Q: What does GW (G0W0@PBEsol) give for CsCaTlF4 (space group I4mm)?
A: The calculated smallest direct gap is 6.870 eV.

Task: estimate the PBEsol+D3(BJ)-ATM result for Al3BN3P (space group P3m1) (on the lattice of Ga3BN3P).
Answer: calculated smallest direct gap 1.135 eV

Task: estimate the HSE06 result for RhIrCu4 (space group P4/mmm).
Answer: volume 13 Å³ per atom

Task: estimate the PBEsol+D3 result for KBa2SbO (space group P4/mmm) (remark: doubtful: it includes the strain energy of another functional's geometry).
Answer: formation energy -1.7 eV per atom